DFT results

Task: estimate the TPSS result for rhombohedral BiFeO3 (R3c) (+0.75% biaxial strain in the (0001) plane).
Answer: calculated min. direct gap 1.145 eV

Task: estimate the PBE0@PBE result for zinc-blende beryllium monosulfide (uniaxial strain ε = -3% along [001]).
Answer: calculated min. direct gap 7.433 eV